{"formula": "L1₁-ordered PtCu", "xc": "r2SCAN", "enthalpy of formation [eV/atom]": -0.18}
{"formula": "tetragonal Al1 Pt5 Zr1", "sg": "P4/mmm", "xc": "PBEsol", "shear modulus G [GPa]": 97, "Young's modulus E [GPa]": 252}
{"formula": "(0 0 1)-oriented orthorhombic Al9 Ir3 La2 surface", "sg": "Cmcm", "xc": "r2SCAN", "surface energy γ [J/m²]": 1.52}
{"formula": "V4Ni2Pt3", "sg": "Immm", "xc": "r2SCAN", "enthalpy of formation [eV/atom]": -0.47}
{"formula": "trigonal Cd1 Mg1 O12 Pb2 Te2", "sg": "P3̄", "xc": "r²SCAN+rVV10", "mass per unit volume [g/cm^3]": 7.32, "decomposition energy ΔEd (compound minus competing phases) [meV per atom]": 41, "cohesive energy of the solid [eV/atom]": 4.04}
{"formula": "monoclinic tin(IV) sulfate", "sg": "P2₁/c", "xc": "HSE06", "calculated band gap [eV]": 4.61}
{"formula": "orthorhombic Bi1 Na2 O6 Sb1", "sg": "Pnn2", "xc": "HSE06", "calculated band gap [eV]": 2.51}
{"formula": "VMoO3", "sg": "R-3", "xc": "r²SCAN+U", "mass per unit volume [g/cm^3]": 5.86, "decomposition energy ΔEd (compound minus competing phases) [meV per atom]": 1}